Calculated properties

With DFT-LDA, we obtain for neutral Ga_Ni (next to 6 Al and 2 Ga) in Al5GaNi6 in Cmmm (36-atom supercell, elemental reference states) (remark: doubtful: it includes the strain energy of another functional's geometry) a defect formation energy of 1.55 eV.
Calculations on Ni_Pt in CuPdPtFe in I-4m2 (on 1 of 8 sublattice sites) with r2SCAN meta-GGA yield a unit-cell parameter a of 3.929 angstrom, a unit cell dimension c of 6.966 angstrom, a mean dopant-site bond length (CN = 12) of 2.634 angstrom and a change in average atomic volume of -1.057 %.
Calculations on a two-dimensional crystal of CuTeSeCl in P21/c (thickness 1 layer) with rVV10 yield a cleavage energy Ecl of 0.40 J m⁻².
Calculations on neutral Vac_Pd in AlPdPt2 in P4/mbm (calculated in a cell of 32 atoms) with r2SCAN meta-GGA yield a density of states within about 0.4 eV of the Fermi energy of 0.534 states/eV per atom.